Computed values

formula  symmetry  case  theory  result  expt.
polar orthorhombic zirconia  -  +1.5% shear strain between [010] and [100]  PET-MAD-S 1.6 (machine-learned potential)  energy relative to the unstrained cell 0.970 meV/atom; shear stress 1.821 GPa  -
Ta2TiSiC4  P3m1  P3m1 order with 10% unlike pairs  DFT-r2SCAN  energy relative to the P3m1 order with 40% unlike pairs 3.036 meV/atom  -
Sr-Ag-Zn compound SrAg4Zn  P-6m2, hexagonal  +2% biaxial strain in the (0001) plane  DFT (LDA)  calculated band gap 0.0 eV  -
indium sulfide  R-3c, rhombohedral  +1.5% uniaxial strain along [0001]  DFT-HSE06  calculated smallest direct gap 1.633 eV; hole mass (harmonic mean over directions) 0.647 m_e; energy relative to the unstrained cell 1.377 meV/atom; uniaxial stress, positive in tension 1.390 GPa  unstrained In2S3 (β, I41/amd): smallest direct gap = 2.0 eV (300 K, optical)